Formula; Space group; System; Theory; Remark; Result
α-cristobalite SiO2(101) with 4.9 single silanols per nm²; -; "band of the bend of OH bonded to Si (mixed with the Si-O stretch of OH bonded to Si; the higher in wavenumber of 2 such; one mode per cell) at the reacting site before the step O-HfCl3* + N2H4 → O-HfCl2(NHNH2)* + HCl (earlier: HfCl4 binds at O-H and loses Cl as HCl), 1.6 nm² cell"; rev-vdW-DF2; such values missed their lab check in r2SCAN+rVV10; harmonic wavenumber 895 cm-1
mono-Cl-terminated Si(100)-(2×1) (one Cl bonded to each dimer atom); -; "etch step F(g) → F (on the site's own Si), with the surface's Si-Si (the named bond) parted (the first reaction of F• near the Si-Si back bond of (*Si)2SiCl2; once the site has reacted with 1 Cl2), 1.18 nm² surface cell"; HSE06-D3(BJ)//r2SCAN+rVV10 with a CCSD(T) cluster correction; "not checked against measurements; includes the strain of a crowded layer; its electronic state is in doubt"; reaction energy (from the separated reactants to the product) -4.44 eV
vacancy-compensated Sc-doped Pca2₁ Hf₀.₅Zr₀.₅O₂, Sc on 12.5% of cation sites and vacancies on 3.12% of O sites; -; (001) thin film under 0% biaxial strain, one quasirandom Hf₁₄Zr₁₄Sc₄O₆₂ supercell; HSE06 on r2SCAN+rVV10 geometries; not checked against measurements; theoretical band gap (counting any defect levels) 5.23 eV
β-Si3N4(0001) with 6.0 OH and 6.0 NH per nm²; -; "C atom (in C12H33HfN4; bonded to 3 H and N; C-N 1.48 Å) of reacted Hf(NEtMe)4 (turned into C12H33HfN4 (with H from the slab, on O)), coverage 0.67 per nm²"; PBEsol ΔSCF on r2SCAN+rVV10 geometries; "not checked against measurements; the surface is metastable, as it has a lower form; other products may be lower"; core-level C 1s binding-energy shift (relative to C bonded to 3 H and N in gaseous Hf(NEtMe)4, a mean over 4 such atoms) 0.82 eV
P on W's site in free-standing monolayer 2H-WSe2; -; -; HSE06; such values missed their lab check; "transition level above valence band (-1/-2) 2.49 eV; transition level below conduction band (-1/-2) -0.42 eV; transition level relative to the vacuum level (-1/-2) -2.98 eV"
bare Pd(111) following chlorine adsorption, 15.3 × 10¹⁴ cm⁻² Cl added; -; removal of one surface atom as PdCl2(g), 0.79 nm² surface cell; r2SCAN+rVV10; "not checked against measurements; a rebuilt layer, which a real surface needn't reach; an upper bound; its electronic state is in doubt; r2SCAN+rVV10's magnetism here may be an artefact"; removal energy (at the easiest site found, with any ligands taken from the surface) 3.95 eV
In(OH)₂(H₂O)–OIn(OH)₂(H₂O) + H₃O⁺(aq) (In–O acid hydrolysis, In₂O₃ cluster model); -; hydrolysis in 1 M etchant with 3 extra explicit solvent waters; PBE0-D3(BJ)/SMD//B3LYP-D4; "this method missed its lab check; the metal has fewer neighbors than in many solids, so may react far more easily than its film; the metal may hold too few waters; ωB97M-V's barriers on metals are below measured ones; forms with a further bridge, which can be much lower, were left out"; "Gibbs energy barrier at 25 °C (largest rise from the reactants or any minimum reached first) 46.9 kJ/mol; log10 of the Eyring rate per bond in s⁻¹ (25 °C, 1 mol/L of etchant) 4.6"
baddeleyite (zirconium dioxide); -; Ti on the Zr site adjacent to Y on the Zr site, charge 0, spin 1/2, about C1 symmetry, nucleus: O with 3 Zr at 2.06 to 2.15 Å, 2.7 Å from the atom with the most spin; r2SCAN on HSE06 geometries; "a lower, rearranged state exists; in a test radical the isotropic part was over 25% off the all-electron value"; "isotropic ¹⁷O hyperfine coupling a -6.36 MHz; axial ¹⁷O hyperfine coupling b (A∥ = a + 2b) -6.21 MHz"
monoclinic hafnia; P2₁/c; Sc on the Hf site adjacent to a Li interstitial, +1 charge state, S = 1/2, symmetry close to C1; HSE06; -; "net spin on all the Hf atoms -0.03 electrons; net spin on all the Li atoms 0.00 electrons; net spin on all the O atoms 1.04 electrons; net spin on all the Sc atoms -0.01 electrons"
atomic Si on the Al-terminated γ-TiAl(110) surface; -; indices of the four-atom cell, 1.5 Si atoms/nm², most stable site; rev-vdW-DF2; metastable, as a structure with a displaced host atom lies lower; "height of Si above the clean surface's top atoms 1.04 Å; distance from Si to the nearest Al 2.47 Å; distance from Si to the nearest Ti 2.58 Å; Bader charge of Si -1.39 e"
Cl-covered Si₀.₅Ge₀.₅(100) surface (2×1, 1 Cl on each dimer atom); -; "etch step (*Si)SiCl3 + *Ge-Cl → *Si-*Ge + SiCl4(g), where the two that stay were already bonded before the step (SiCl4 leaving, with a neighbour's Cl; once the site has reacted with 2 HCl), at the Si initially coordinated to three Cl (2.04, 2.04, 2.04 Å) and one Si (2.38 Å), cleavage of its 2.38 Å bond, 1.22 nm² surface cell"; r2SCAN+rVV10; "includes the strain of a crowded layer; may include the relief of strain in an etched pit; one random arrangement of the alloy"; zero-point correction to the reaction energy (to the separated products) -0.04 eV
hexagonal La₂O₃ with a bare (0001) surface; -; "Si atom (in H2ISi; bonded to 2 H and I, and to O of the surface) of reacted SiH2I2 (split into H2ISi (on La and O) and I (on La)), at a coverage of 0.83/nm²"; r2SCAN on r2SCAN+rVV10 geometries; other products may be lower; Bader charge of Si (ground state) 2.67 e
stack of two MoSSe monolayers with opposing dipoles (Se-Mo-S/S-Mo-Se) in the AbA BcB arrangement; -; 2 GPa out-of-plane compression, bottom-to-top site notation, anions capitalized; LDA; not checked against measurements; "valence band maximum relative to the vacuum above -4.607 eV; conduction band minimum relative to the vacuum above -4.028 eV"
hafnium diboride; P6/mmm; Cl interstitial, 1 bar Cl₂ atmosphere, in the absence of compound formation; PBEsol on rescaled r2SCAN geometries; not checked against measurements; "log10 of the solubility in Cl atoms per host atom (100 °C) -166.1; log10 of the solubility in Cl atoms per host atom (400 °C) -94.3; log10 of the solubility in Cl atoms per host atom (800 °C) -61.0"
CH₃CH(CH₃)OH adsorbed on Ru(0001) precovered with 2,3-dimethylbutadiene at 1.3 molecules per nm²; -; 1.59 nm² cell, dmbd: 2,3-dimethylbutadiene; RPBE//rev-vdW-DF2; "the same calculation in rev-vdW-DF2 missed its lab check on clean surfaces; the clean surface's cell may differ in width"; change in adsorption energy from the clean surface (positive if weaker) 0.16 eV
bare Cu(111); -; Bi atom (bonded to 3 Cu of the surface) of reacted BiCl3 (split into Bi (on Cu) and 3 × Cl (on Cu)), coverage 1.14 per nm²; r2SCAN on r2SCAN+rVV10 geometries; other products may be lower; "Bader charge of Bi (ground state) 0.19 e; Bader charge of Bi (with the core hole, counting its charge) -0.06 e; adsorbate's gain of Bader electrons with the core hole (which overstates the charge transfer) 1.24"